{"formula": "bare Mo(110)", "case": "surface Mo atom (bonded to 10 Mo, and to Br of the adsorbate; level with the adsorbate-free surface's top heavy atom; one of 9 alike) beside reacted SiBr4 (split into BrSi (on Mo) and 3 × Br (on Mo)), coverage 0.89 per nm²", "xc": "r2SCAN+rVV10", "remark": "other products may be lower", "shortest Mo–Mo bond length [angstrom]": 2.64, "largest bond length d(Mo–Mo) [angstrom]": 3.17, "molybdenum–bromine bond distance to the adsorbate [angstrom]": 2.66}